DFT results

Calculations on the Li-Pb compound Li₇Pb₂ (Cmmm) with r2SCAN yield a density of states within about 0.4 eV of the Fermi level of 0.171 states/eV per atom. With PBEsol, we obtain for tellurium-site bromine in NiAs-type CrTe (P6₃/mmc) (5.56% Br) a density of states within about 0.4 eV of the Fermi level of 0.669 states/eV per atom, a spin polarisation near the Fermi level of 34.18 %, a net spin moment of the cell of 63.72 μB and a largest spin moment on one atom of 3.375 μB.